{"formula": "Au4Ag(110) surface", "sg": "C2/m", "case": "6.9 Å thick layer", "xc": "r2SCAN", "density of states within about 0.2 eV of the Fermi level [states/eV per atom]": 0.255}